compound	space group	case	functional	d_min(He-Al) [Å]
RhAl	Pm-3m	interstitial He, another low site, He next to 1 Al, 1.05 Å from the nearest ideal Al site	DFT (r2SCAN)	1.53